Computed values

formula	system	method	remark	result
Si0.5Ge0.5(100)-(2×1), with one H on each dimer atom	etch step (*Si)SiH3 → *SiH + SiH2(g) (SiH2 leaving; once the site has reacted with 2 H2), at the Si that starts bonded to H at 1.48, H at 1.48, H at 1.49 and Si at 2.35 Å, whose 1.48 Å bond breaks, whose 2.35 Å bond breaks, 1.22 nm² cell	r2SCAN+rVV10	may include the relief of strain in an etched pit; one random arrangement of the alloy	ZPVE correction to the reaction energy with the products desorbed and separated -0.17 eV
Ge(100)-2×1 with the dangling bond of every dimer atom saturated by one H	etch step (*Ge)2GeH2 + H(g) → (*Ge)GeH3 + *Ge• (H• breaking the Ge-Ge back bond; once the site has reacted with 1 H2), 1.28 nm² cell	r2SCAN+rVV10	-	ΔZPE of reaction, from isolated reactants to product 0.19 eV
Si(111), with one H on each top Si atom	etch step (*Si)3SiBr + HCl(g) → (*Si)2SiBrCl + *SiH (HCl breaking the Si-Si back bond), 1.15 nm² cell	r2SCAN+rVV10	other bonds change too; the product probably lies well above its usual form	ΔZPE of reaction, from isolated reactants to product 0.08 eV
ZnF2(110) with one added ZnF2 unit	ligand transfer F* + BCl3 → Cl* + BFCl2, which hands Cl to the added Zn atom (originally bonded to 5 F), 1.65 nm² cell	r2SCAN+rVV10	the product has a lower form	ZPE(separated products) − ZPE(separated reactants) 0.01 eV
α-cristobalite SiO2(101) with 4.9 NH2 per nm²	etch step (*O)SiF3 + HF(g) + H2O(g) → *OH + H2O(g) + SiF4(g) (HF breaking the last Si-O back bond, with H2O as the proton's relay; once the site has reacted with 2 HF), 1.63 nm² cell	r2SCAN+rVV10	the surface is metastable, as it has a lower form	zero-point vibrational energy (ZPVE) correction to the reaction energy, with reactants and products at infinite separation 0.07 eV